DFT results

LDA gives triclinic C10H11NTe [P-1] (at 4 GPa) (remark: doubtful) a hole mass (harmonic mean over directions) of 1.698 m_e. SCAN+rVV10 gives cubic Ru3Ge [Fm-3m] a net moment of 0.71 μB per atom. SevenNet-l3i5 (machine-learned potential) predicts that InAl4P4Sb [Imm2] has a bulk modulus of 66 GPa. r²SCAN predicts that orthorhombic Ta4Au [Fmmm] (+1.6% biaxial strain in the (001) plane) has a volume of 18.2 Å³ per atom. r²SCAN predicts that trigonal ZnGeSe [P3m1] has a lattice constant a of 3.716 Å, a lattice constant c of 4.911 Å, a density of 6.136 g/cm³ and a mean distance to the nearest neighbour of 2.656 Å. r²SCAN predicts that cubic Zr4Rh4SbAs3 [P-43m] (-2.25% uniaxial strain along [001]) (remark: doubtful) has a mean electron mass of 0.35 electron masses. r²SCAN+SOC gives orthorhombic germanium antimonide (GeSb) [Pmna] (remark: doubtful: it includes the strain energy of another functional's geometry) an energy of formation of 0.34 eV per atom. MS-B86bl predicts that tetragonal FePd9Zn2 [P4/mmm] has a density of states within about 0.4 eV of the Fermi level of 0.809 states/eV per atom, a spin polarisation near the Fermi level of -10.85 % and a largest spin moment on one atom of 3.373 μB. LDA gives orthorhombic Rb3NbSe3Te [Cmc21] (Cm order with 40% unlike pairs) (remark: doubtful: it includes the strain energy of another functional's geometry) an energy of formation of -1.06 eV per atom. GGA-PBEsol predicts that rhombohedral In4Al3P4As3 [R3m] has a hole mass (harmonic mean over directions) of 0.213 m_e. rSCAN predicts that monoclinic GaIn3N2Sb2 [Pm] has a reflectance at 589 nm of 57.93 %, a refractive index at 589 nm of 2.493, an extinction coefficient at 589 nm of 3.391, a refractive index at 193 nm of 1.262 and an extinction coefficient at 193 nm of 1.937. HSE predicts that rhombohedral Sc3Ga3WO12 [R3] (on the lattice of Sc3In3WO12) has a mean distance to the nearest neighbour of 1.931 Å and a mean distance from the Ga site to its 6 nearest neighbours of 2.197 Å. HSE06+D3 predicts that C6H8N2O2 [P21/c] (-2% biaxial strain in the (010) plane) has a calculated band gap of 3.20 eV. v2-sregTM gives trigonal Ir3CuAl6 [P3m1] (+2% biaxial strain in the (0001) plane) a density of states within about 0.2 eV of the Fermi level of 0.439 states/eV per atom. r²SCAN+rVV10 gives TaNb2Si6 [P1] an energy of formation of -0.54 eV per atom. r²SCAN gives monoclinic Ca8Te3SeH8 [C2/m] (remark: doubtful: it includes the strain energy of another functional's geometry) an energy of formation of -1.16 eV per atom. GGA-PBEsol gives monoclinic Ba3Sr3Pb2SbGe3 [C2] (-2% biaxial strain in the (010) plane) a volume of 32.5 Å³ per atom. r²SCAN predicts that MgBi2O6 [P42/mnm] (-1% biaxial strain in the (001) plane) has an onset of strong absorption (10 per μm) of 2.210 eV, a reflectance at 589 nm of 19.91 %, a refractive index at 589 nm of 2.541, an extinction coefficient at 589 nm of 0.391, a refractive index at 193 nm of 1.819 and an extinction coefficient at 193 nm of 0.690. EAM (force field) gives monoclinic FeCo3Ni [P21/m] a lowest optical phonon at the zone centre (negative if imaginary) of 150.8 cm⁻¹. HSE predicts that tetragonal Rb3AlF6 [I4/m] has an energy of formation of -3.27 eV per atom. SevenNet-0 (machine-learned potential) gives rhombohedral Ru3NiSi4 [R3] a lowest optical phonon at the zone centre (negative if imaginary) of 93.45 cm⁻¹. HSE gives Be2BO3H [R-3c] a calculated band gap of 7.73 eV. mTASK predicts that Sr2TaNbN2O4 [P4cc] (at 7.5 GPa) has a mean electron mass of 0.57 electron masses. optPBE-vdW predicts that monoclinic arsenic(V) chloride (AsCl5) [P21/c] has a calculated band gap of 1.15 eV.